First-principles data

titanium at the (11-24)[1-100] symmetric tilt grain boundary in hcp ruthenium, solute swapped for a Ru atom 1.8 Å from the plane of the boundary, one per 0.65 nm² of boundary area
functional: r²SCAN
remark: this method missed its lab check
dopant or impurity segregation energy, bulk Ru substitutional site as zero (negative if trapped): -0.34 eV